At the SevenNet-0 (machine-learned potential) level, TaW4Mo4 [I4/mmm] shows an enthalpy of formation of -0.10 eV atom⁻¹.